Computed values

With DFT-PBE, we obtain for Ba3Gd4O9 (R3) a calculated least direct gap of 2.90 eV.
Calculations on Li3AgO2 (Ibam, no. 72) with r2SCANh yield a calculated least direct gap of 3.10 eV, a density of 4.29 g/cm³ and an energy above competing phases of 93 meV/atom.
Calculations on MgZn2Be2Se5 (P1, no. 1) with r2SCANh yield a calculated least direct gap of 3.68 eV, a density of 4.51 g/cm³ and an energy above competing phases of 29 meV/atom.
With DFT-HSE06, we obtain for RbSb2O5F (Cm, no. 8) a calculated least direct gap of 4.63 eV.
With r2SCANh, we obtain for Ra2LaBiO6 (R3, no. 146) a calculated least direct gap of 3.50 eV, a density of 8.01 g/cm³ and an energy above competing phases of 157 meV/atom.
With r2SCAN+U, we obtain for SrCo(AsO4)(OH) (P2_12_12_1, no. 19) a calculated least direct gap of 3.14 eV.
With DFT-r2SCAN, we obtain for Sr2FeCuP2F2 (Pccm, no. 49) a calculated least direct gap of 0.73 eV.
Calculations on LiFeWO4Cl (P21/m) with r2SCAN+U yield a calculated least direct gap of 2.95 eV.